gaseous IrS3, name: iridium trisulfide; B2GP-PLYP-D3(BJ)//ωB97X-D3(BJ) (remark: not checked against measurements); E(neutral) − E(anion) with both at the neutral equilibrium geometry 3.32 eV; adiabatic EA 3.44 eV; vertical detachment energy of the anion 3.53 eV
gaseous IrO, name: iridium monoxide; PBE0-D3(BJ)//ωB97X-D3(BJ) (remark: not checked against measurements; includes a large, rough spin-orbit shift; a ground state's spin is unsure); E(neutral) − E(anion) with both at the neutral equilibrium geometry 1.97 eV; adiabatic EA 1.97 eV
gaseous CF3NO, name: trifluoronitrosomethane; B2GP-PLYP-D3(BJ)//ωB97X-D3(BJ) (remark: not checked against measurements); E(neutral) − E(anion) with both at the neutral equilibrium geometry 0.84 eV; vertical detachment energy of the anion 2.53 eV
gaseous WCl2Br3, name: tribromodichlorotungsten; ωB97M-V//ωB97X-D3(BJ) (remark: not checked against measurements); E(neutral) − E(anion) with both at the neutral equilibrium geometry 3.38 eV